Calculated properties

compound; space group; case; method; ε⊥ (normal to the (0001) plane) [%]
V3FeAl2C2; P3m1, trigonal; -2% biaxial strain in the (0001) plane; DFT-r2SCAN; 1.281
La5ZnPb3; P63/mcm; +1.6% biaxial strain in the (0001) plane; DFT-r2SCAN; -1.440
NaSrRhF6; P312, trigonal; +1.6% biaxial strain in the (0001) plane; DFT-HSE06; -2.175
Li3N; P6/mmm; -1.2% biaxial strain in the (0001) plane; DFT-PBEsol; 0.114
TaMoCN; P3m1, trigonal; -1% biaxial strain in the (0001) plane; DFT-r2SCAN; 0.461
SrLaZn2Si2; P-3m1, trigonal; +1.5% biaxial strain in the (0001) plane; DFT-r2SCAN; -0.977
InAl3SbAs3; P3m1, trigonal; +1% biaxial strain in the (0001) plane; DFT-HSE06; -0.450
Li2HCl; R-3m, rhombohedral; +2% biaxial strain in the (0001) plane; DFT-PBEsol; -0.802
Ga8Se5S3; P3m1; +1% biaxial strain in the (0001) plane; r²SCAN+D3(BJ); -0.594
Pt5SSe8Te; P3m1, trigonal; +2% biaxial strain in the (0001) plane; r²SCAN+D3(BJ); -4.457
InPbSb; P6_3mc, hexagonal; -1.5% biaxial strain in the (0001) plane; DFT-r2SCAN; 1.223
Ge5Te6; R-3m; +1% biaxial strain in the (0001) plane; r²SCAN+rVV10; -1.249
TlSnSbBr6; P312, trigonal; -1.2% biaxial strain in the (0001) plane; DFT-HSE06; 2.056
PtNi7; P-6m2; +2.4% biaxial strain in the (0001) plane; DFT-r2SCAN; -2.159
Li3In2; R-3m, rhombohedral; -1% biaxial strain in the (0001) plane; DFT-r2SCAN; 0.156
CuIn2Bi; R3m, rhombohedral; +1.2% biaxial strain in the (0001) plane; DFT-r2SCAN; -1.184
copper indium diselenide (CuInSe2); R-3m, rhombohedral; +1.5% biaxial strain in the (0001) plane; DFT-r2SCAN; -1.274
SrMgZnF6; P312, trigonal; +1% biaxial strain in the (0001) plane; DFT-HSE06; -1.232
NaLiGeTeO6; R3, rhombohedral; -2% biaxial strain in the (0001) plane; DFT-HSE06; 0.928
Hf2NbS3Te3; P3m1, trigonal; -2% biaxial strain in the (0001) plane; r²SCAN+D3(BJ); 0.938
AgCO3; R-3c; +1% biaxial strain in the (0001) plane; DFT-r2SCAN; -1.579
LaPdCuZn; R3m, rhombohedral; -1.5% biaxial strain in the (0001) plane; DFT-r2SCAN; 1.725
Bi2TeI; R-3m; -0.8% biaxial strain in the (0001) plane; r²SCAN+D3(BJ); 1.006
La4RhAg2In; R-3m; +1% biaxial strain in the (0001) plane; DFT-r2SCAN; -0.792